amorphous InGaZnO4 of low density (4.75 g/cm³), H atom (neighbours Zn at 1.68 Å (which has 3 O), Ga at 1.95 Å (4 O); nearest O at 2.62 and 2.69 Å) at interstitial H (charge 0; as H on metal; nearest metals Zn at 1.7 Å, Ga at 2.0 Å, Zn at 3.3 Å, Zn at 3.7 Å and In at 3.7 Å) by r2SCAN (remark: a learned potential made the glass; the structure isn't a minimum in HSE06; this form is never the stable one in HSE06) => ¹H a_iso 509 MHz, principal ¹H hyperfine coupling constant of least magnitude 506 MHz, ¹H HFCC (intermediate-magnitude principal component) 508 MHz, ¹H hyperfine interaction along the principal axis of strongest coupling 512 MHz